Computed values

Calculations on Cs<sub>3</sub>SrPb<sub>2</sub>Cl<sub>9</sub> [P-3m1, No. 164] with PET-OMAD-S (machine-learned potential) yield an ω<sub>max</sub>(Γ) of the simulation cell of 264.0 cm⁻¹. With DFT (PBEsol), we obtain for an isolated sheet of indium monosulfide (InS) an ω<sub>max</sub>(Γ) of the simulation cell of 313.7 cm⁻¹.